At the LAK level, O interstitial in a TiN(001)/monoclinic HfO2(010)/TiN(001) stack containing 7.5 additional O per nm² (9.4×10¹³ defects/cm² in the electrode's outermost atomic layer at interface 1) (remark: one site in one model; the defect moves or rebonds away from this site) shows a Bader charge on O of -1.31 e.